r²SCAN+rVV10 predicts that YAlO3(001) deposited on IrO2(100) (remark: an idealized interface; this method failed its lab check) has an inverse interface capacitance 1/Ci (ions relaxed) of 1.4 m²/F and an excess equivalent oxide thickness Δteq with ions relaxed in the field of 0.5 Å.
r²SCAN+rVV10 predicts that Ir(001)/Nb2C(01−11) (remark: this method failed its lab check) has an interfacial work of separation of 5.23 J m-2, a work of adhesion (capped at twice the metal surface energy) of 5.23 J m-2 and a wetting angle θ of 62 °.
r²SCAN+rVV10 with HSE06 band edges predicts that the rhombohedral Ga2O3(0001)/HfS2(0001) interface has a ΔEv (Ga2O3 relative to HfS2) of -0.02 eV and a ΔEc (Ga2O3 relative to HfS2) of 2.76 eV.
r²SCAN with HSE06 band edges predicts that the Mo2N/β-Ga2O3(001) contact (remark: this method failed its lab check) has an electron Schottky barrier of 0.26 eV and a hole Schottky barrier of 3.92 eV.